formula, case, functional, remark, result
"hydrogen-terminated diamond(111), one H atom per top C", "etch step (*C)2CH2 + H(g) → (*C)CH3 + *C• (H• breaking the C-C back bond; once the site has reacted with 1 H2), A = 0.88 nm² per surface cell", HSE06-D3(BJ)//r2SCAN+rVV10, not checked against measurements; its electronic state is in doubt, energy change from the separated reactants to the product -1.20 eV
gaseous Y(NH2)(OiPr)2, name: amidodiisopropoxoyttrium, G0W0@ωB97X-D3(BJ)//ωB97X-D3(BJ), not checked against measurements, "EB of occupied level 1 (numbered from the HOMO, degenerate levels grouped) 8.8 eV; EB of occupied level 2 (numbered from the HOMO, degenerate levels grouped) 9.7 eV; EB of occupied level 3 (numbered from the HOMO, degenerate levels grouped) 9.9 eV; EB of occupied level 4 (numbered from the HOMO, degenerate levels grouped) 11.7 eV; EB of occupied level 5 (numbered from the HOMO, degenerate levels grouped) 12.6 eV; EB of occupied level 6 (numbered from the HOMO, degenerate levels grouped) 13.1 eV"
uncharged aqueous species [Sb(C2H3O2)2(OH)(H2O)], "seesaw, singlet, ligand bound by 2 carboxyl O; ligand, in any protonation state: acetate", ωB97M-V/SMD//B3LYP-D4 with no outer waters, -, E_HOMO -9.901 eV; LUMO level (possibly a diffuse orbital) 0.624 eV; implicit solvation energy -95.4 kJ/mol; net dipole moment 4.14 D
hafnon (HfO4Si), "F_O–P_Si pair, charge -1, spin 1/2, about C1 symmetry, nucleus: P with 3 O at 1.66 to 1.78 Å and 1 Si at 2.45 Å, part of the defect and with the most spin", HSE06, this charge is never the stable one, net spin within the atom's Voronoi cell 0.510 electrons; atomic s spin population ρs (PAW sphere) 0.083 electrons; p-orbital spin population in the atom's PAW sphere 0.253 electrons; d-orbital spin population in the atom's PAW sphere 0.029 electrons